First-principles data

| Compound | Case | Method | Equilibrium length of the product's new Si-Cl bond [Å] | Equilibrium length of the product's new Si-H bond [Å] |
|---|---|---|---|---|
| Si(110) with a single hydrogen atom chemisorbed on each first-layer silicon atom | etch step (*Si)(*SiH)2SiBr + HCl(g) → (*Si)(*SiH)SiBrCl + *SiH2 (HCl breaking the Si-Si chain bond), 1.25 nm² cell | r²SCAN+rVV10 | 2.10 | 1.51 |